Calculated properties

Within HSE, a neutral La-site vacancy (V_{La}) in ZnPd6La2 (space group P-3m1) (simulation box of 27 atoms) is found to have a density of states within about 0.4 eV of the Fermi energy of 0.232 states/eV per atom.